BaCu₄Te₃ (Cmcm, orthorhombic); DFT (r2SCAN); total DOS at the Fermi energy calculated with SOC 0.005 per eV per atom